DFT results

DFT-r2SCAN run on B4 zinc monoxide, carbon atom occupying an oxygen lattice site (remark: the spin is unsure; a lower state may be missing) finished: number of singly occupied orbitals in the +5 charge state = 1
DFT-r2SCAN run on silicon carbodiimide nitride (Si2CN4) (Aea2, no. 41), rhodium atom occupying a silicon lattice site (remark: the spin is unsure) finished: number of singly occupied orbitals in the +2 charge state = 1, number of singly occupied orbitals in the +1 charge state = 0.0, number of singly occupied orbitals in the 0 charge state = 1, number of singly occupied orbitals in the -1 charge state = 0.0, number of singly occupied orbitals in the -3 charge state = 2, number of singly occupied orbitals in the -4 charge state = 1